compound; space group; theory; remark; result
Rh3Si; I4/mcm; PET-OMAD-S (machine-learned potential); -; "elastic constant C44 107.0 GPa; Poisson's ratio (Hill average) 0.312; longitudinal speed of sound in a polycrystal 6.135 km/s; transverse speed of sound in a polycrystal 3.204 km/s; elastic Debye temperature 452.6 K"
LaSn2Zn; P4/nmm; SevenNet-0 (machine-learned potential); -; "elastic constant C44 4.77 GPa; Poisson's ratio (Hill average) 0.407; longitudinal speed of sound in a polycrystal 2.986 km/s; transverse speed of sound in a polycrystal 1.180 km/s; elastic Debye temperature 133.8 K"
ordered Cs2S0.5Te0.5; R-3m; PET-OMat-S (machine-learned potential); -; "elastic constant C44 5.79 GPa; Poisson's ratio (Hill average) 0.348; longitudinal speed of sound in a polycrystal 2.153 km/s; transverse speed of sound in a polycrystal 1.041 km/s; elastic Debye temperature 92.43 K"
SnGeSSe3; P3m1; PET-OMat-S+D3(BJ) (machine-learned potential); -; "elastic constant C44 9.04 GPa; Poisson's ratio (Hill average) 0.301"
HfMoPdTi; F-43m; PBEsol; -; "elastic constant C44 71.56 GPa; Drude plasma energy (mean over directions) 3.471 eV; resistivity times mean free path, ρλ (mean over directions) 18.04 10⁻¹⁶ Ω m²; Poisson's ratio (Hill average) 0.314; longitudinal speed of sound in a polycrystal 5.087 km/s; transverse speed of sound in a polycrystal 2.648 km/s"
Al3PdSr2; P-6m2; PET-OMat-S (machine-learned potential); -; "elastic constant C44 24.31 GPa; highest zone-centre vibration of the computed cell 360.0 cm⁻¹; Poisson's ratio (Hill average) 0.286; longitudinal speed of sound in a polycrystal 4.246 km/s; transverse speed of sound in a polycrystal 2.324 km/s; elastic Debye temperature 257.9 K"
RbAlAsH; P3m1; PET-OMat-S (machine-learned potential); -; "elastic constant C44 18.63 GPa; Poisson's ratio (Hill average) 0.240; longitudinal speed of sound in a polycrystal 4.211 km/s; transverse speed of sound in a polycrystal 2.463 km/s; elastic Debye temperature 283.0 K"
ordered TaW0.5Mo0.5; P4/mmm; PET-OMAD-S (machine-learned potential); -; "elastic constant C44 50.92 GPa; Poisson's ratio (Hill average) 0.383; longitudinal speed of sound in a polycrystal 4.300 km/s; transverse speed of sound in a polycrystal 1.873 km/s; elastic Debye temperature 247.8 K"
BBrGe2O3; P321; PET-OMAD-S (machine-learned potential); -; "elastic constant C44 15.61 GPa; Poisson's ratio (Hill average) 0.306; longitudinal speed of sound in a polycrystal 4.114 km/s; transverse speed of sound in a polycrystal 2.176 km/s; elastic Debye temperature 284.8 K"
ordered BaS0.25Se0.75; P4/mmm; PET-OMAD-S (machine-learned potential); -; "elastic constant C44 13.83 GPa; Poisson's ratio (Hill average) 0.273; longitudinal speed of sound in a polycrystal 3.711 km/s; transverse speed of sound in a polycrystal 2.075 km/s; elastic Debye temperature 211.3 K"
BiFeNaO6Ti; R3; PBEsol; doubtful; "elastic constant C44 80.40 GPa; highest zone-centre vibration of the computed cell 776.8 cm⁻¹; Poisson's ratio (Hill average) 0.241; longitudinal speed of sound in a polycrystal 5.977 km/s; transverse speed of sound in a polycrystal 3.493 km/s; elastic Debye temperature 522.0 K"
GaPd4SnZn2; P4/mmm; PET-OMAD-S (machine-learned potential); -; "elastic constant C44 68.43 GPa; Poisson's ratio (Hill average) 0.397; longitudinal speed of sound in a polycrystal 4.243 km/s; transverse speed of sound in a polycrystal 1.756 km/s; elastic Debye temperature 240.9 K"
AlAu2; Fm-3m; PBEsol; -; "elastic constant C44 23.30 GPa; Poisson's ratio (Hill average) 0.433; longitudinal speed of sound in a polycrystal 3.370 km/s; transverse speed of sound in a polycrystal 1.160 km/s; elastic Debye temperature 149.7 K"
ordered ZnSe0.5Te0.5; R-3m; PET-OMAD-S (machine-learned potential); -; "elastic constant C44 35.73 GPa; Poisson's ratio (Hill average) 0.330; longitudinal speed of sound in a polycrystal 3.868 km/s; transverse speed of sound in a polycrystal 1.947 km/s; elastic Debye temperature 237.8 K"
BaMg2Sb2; I4/mmm; PET-OMAD-S (machine-learned potential); -; "elastic constant C44 10.24 GPa; Poisson's ratio (Hill average) 0.291; longitudinal speed of sound in a polycrystal 3.483 km/s; transverse speed of sound in a polycrystal 1.891 km/s; elastic Debye temperature 202.6 K"
PtTi2; I4/mmm; MACE-MPA-0 (machine-learned potential); -; "elastic constant C44 108.1 GPa; Poisson's ratio (Hill average) 0.327; longitudinal speed of sound in a polycrystal 5.266 km/s; transverse speed of sound in a polycrystal 2.670 km/s; elastic Debye temperature 354.0 K"
Cd2HgS6Zn3; P3m1; PET-MAD-S 1.6+D3(BJ) (machine-learned potential); -; "elastic constant C44 16.82 GPa; Poisson's ratio (Hill average) 0.360; longitudinal speed of sound in a polycrystal 4.307 km/s; transverse speed of sound in a polycrystal 2.014 km/s; elastic Debye temperature 240.5 K"
CdHg3Se4Sn4; P3m1; MACE-MPA-0 (machine-learned potential); doubtful: it relaxed to a cell whose proportions differ from the given one's by over 8%; "elastic constant C44 7.71 GPa; highest zone-centre vibration of the computed cell 138.7 cm⁻¹; Poisson's ratio (Hill average) 0.337; longitudinal speed of sound in a polycrystal 1.792 km/s; transverse speed of sound in a polycrystal 0.888 km/s; elastic Debye temperature 95.54 K"
Heusler InNi2Ti; -; r²SCAN; -; "elastic constant C44 75.23 GPa; Poisson's ratio (Hill average) 0.353; longitudinal speed of sound in a polycrystal 5.319 km/s; transverse speed of sound in a polycrystal 2.533 km/s; elastic Debye temperature 352.0 K"
AsB3GaN3; P3m1; PET-OMAD-S (machine-learned potential); -; "elastic constant C44 127.0 GPa; Poisson's ratio (Hill average) 0.298; Vickers hardness (empirical estimate) 15.23 GPa; longitudinal speed of sound in a polycrystal 8.372 km/s; transverse speed of sound in a polycrystal 4.490 km/s; elastic Debye temperature 715.4 K"
AsF3O4Sn3; R3; SevenNet-0 (machine-learned potential); -; "elastic constant C44 12.34 GPa; Poisson's ratio (Hill average) 0.118; longitudinal speed of sound in a polycrystal 2.272 km/s; transverse speed of sound in a polycrystal 1.495 km/s; elastic Debye temperature 180.0 K"
Ba2NPSr; P4/mmm; PBEsol; -; "elastic constant C44 29.53 GPa; Poisson's ratio (Hill average) 0.231; longitudinal speed of sound in a polycrystal 4.252 km/s; transverse speed of sound in a polycrystal 2.516 km/s; elastic Debye temperature 271.9 K"
CHf2InTi; P4/mmm; PET-OMat-S (machine-learned potential); -; "elastic constant C44 75.37 GPa; Poisson's ratio (Hill average) 0.270; longitudinal speed of sound in a polycrystal 4.916 km/s; transverse speed of sound in a polycrystal 2.760 km/s; elastic Debye temperature 352.9 K"
Fe4Ga3; I4/mmm; PET-OMat-S (machine-learned potential); -; "elastic constant C44 78.35 GPa; Poisson's ratio (Hill average) 0.313; longitudinal speed of sound in a polycrystal 4.751 km/s; transverse speed of sound in a polycrystal 2.480 km/s; elastic Debye temperature 351.6 K"